DFT results

N on O's site near the interface of amorphous Al2O3 on amorphous InGa3Zn2O8, 1.2 Å into the amorphous Al2O3 from interface 1, at a site bonded to 2 Al + 1 Ga | HSE06 (remark: one site in one model; shallow levels aren't counted; includes a wider rearrangement of the stack; a more oxidized form may be more stable; a charge that is stable in HSE06 wasn't tried in r2SCAN) | stable charge state q at E_F = E_V (amorphous InGa3Zn2O8): 5 e | stable charge state at the CBM of amorphous InGa3Zn2O8: -1 e